compound; system; functional; remark; result
pristine W(110); "tris(cyclopentadienyl)lanthanum adsorbed on a full inhibitor layer of butanethiol (bound by BuSH → C4H9S* + ½ H2; 6.1 per nm²), less one molecule per cell,, 1.48 nm² cell"; r2SCAN+rVV10; the reference layer relaxed to a lower form; "d(La_mol···H_inh), shortest 2.87 Å; height of the precursor La atom above the topmost heavy atom of the undisturbed layer 2.5 Å; total Bader charge of the adsorbed molecule 0.00 e"
bare CoSi2(111) slab with a Si-Co-Si top trilayer; reaction aniline → C6H6N* + H* (by C-H scission), 1.10 nm² cell, gas at 10 Pa; transition-state theory on optB88-vdW//r2SCAN+rVV10; "r2SCAN+rVV10 missed its lab check on sticking probabilities; assumes that the H is carried off"; "base-10 logarithm of the per-site net rate in s⁻¹ at 150 °C, assuming no competing reactions -0.8; base-10 logarithm of the per-site net rate in s⁻¹ at 250 °C, assuming no competing reactions -1.0; base-10 logarithm of the per-site net rate in s⁻¹ at 350 °C, assuming no competing reactions -1.1; base-10 logarithm of the per-site net rate in s⁻¹ at 450 °C, assuming no competing reactions -1.1"
OH-terminated amorphous HfO2 (6.7 OH nm⁻²); "methoxo(methyl)bis(methylcyclopentadienyl)hafnium adsorbed on a full inhibitor layer of ethanol (bound by EtOH + OH* → C2H5O* + H2O; 5.9 per nm²), less one molecule per cell,, 1.19 nm² cell"; ωB97M-V//r2SCAN+rVV10; "not checked against measurements; one patch of a glass that a learned potential made"; molecular adsorption energy (negative if bound) -1.11 eV
Si(100)-(2×1), with one NH2 and one H on each dimer, and every NH2 on the same side of the row; "reaction Si-H* + Ru(tmm)(CO)3 → Si-Ru(CO)3(tmm·H)* (Ru(tmm)(CO)3 = tricarbonyl(trimethylenemethane)ruthenium) at a full inhibitor layer of butanethiol (bound by BuSH + NH2* → C4H9S* + NH3; 3.4 per nm²), less one molecule per cell,, 1.18 nm² cell"; r2SCAN+rVV10; not checked against measurements; ΔE_rxn (separated reactants → adsorbed products) -0.10 eV
OH-terminated amorphous SiO2 (4.1 OH nm⁻²); "MoO2Cl2 adsorbed on a full inhibitor layer of benzoic acid (bound by PhCOOH + OH* → C7H5O2* + H2O; 3.4 per nm²), less one molecule per cell,, 1.45 nm² cell"; transition-state theory on optB88-vdW//r2SCAN+rVV10; "not checked against measurements; one patch of a glass that a learned potential made; the slab has a lower form; with estimated vibrations"; Arrhenius activation energy Ea,des for desorption of the intact molecule, T = 400 °C 1.03 eV
bare TaN(100), cubic phase, distorted; reaction HfCpCl3 → Hf(C5H5)Cl2* + Cl* (HfCpCl3 = trichloro(cyclopentadienyl)hafnium), 1.54 nm² cell; optB88-vdW//r2SCAN+rVV10; "not checked against measurements; a structure isn't fully relaxed; its electronic state is in doubt; the ideal slab's distortion is peculiar to this cell"; annealed-surface reaction energy, separated reactants to adsorbed products -3.07 eV
bare Ru(10-10); reaction Hf(NMe2)4 → Hf(NMe2)3* + NMe2* (Hf(NMe2)4 = tetrakis(dimethylamido)hafnium), 0.92 nm² cell, gas at 10 Pa; transition-state theory on r2SCAN+rVV10; "this method missed its lab check on sticking probabilities; crowded by its periodic images; its electronic state is in doubt; r2SCAN+rVV10's magnetism here may be an artefact; the product can fall back, so it assumes a further step that takes 1 s; with estimated vibrations"; "base-10 logarithm of the per-site net rate in s⁻¹ at 150 °C, assuming no competing reactions 0.2; base-10 logarithm of the per-site net rate in s⁻¹ at 250 °C, assuming no competing reactions 0.2; base-10 logarithm of the per-site net rate in s⁻¹ at 350 °C, assuming no competing reactions 0.1; base-10 logarithm of the per-site net rate in s⁻¹ at 450 °C, assuming no competing reactions 0.1"
pristine Co(0001); "reaction CoCp(CO)2 → Co(CO)2* + C5H5* (CoCp(CO)2 = dicarbonyl(cyclopentadienyl)cobalt) at a full inhibitor layer of (dimethylamino)trimethylsilane (bound by SiMe3(NMe2) → SiC5H14N* + ½ H2; 2.0 per nm²), 1.47 nm² cell, gas at 10 Pa"; transition-state theory on optB88-vdW//r2SCAN+rVV10; "not checked against measurements; a higher saddle may lie on the way; no saddle was found; other bonds change too; the inhibitors move aside, over an unknown barrier; the product can fall back, so it assumes a further step that takes 1 s; the products lie above the transition state; with estimated vibrations"; "base-10 logarithm of the per-site net rate in s⁻¹ at 150 °C, assuming no competing reactions -6.4; base-10 logarithm of the per-site net rate in s⁻¹ at 250 °C, assuming no competing reactions -5.2; base-10 logarithm of the per-site net rate in s⁻¹ at 350 °C, assuming no competing reactions -5.4"